With HSE, we obtain for a (010)-oriented thallium(III) selenide surface in C2/c, #15 (12.6 Å film) an IP of 4.96 eV.
Calculations on a (11-20) slab of sodium beryllium phosphide NaBeP in P63/mmc, #194 (9.2 Å film) with GGA-PBEsol yield an IP of 4.72 eV.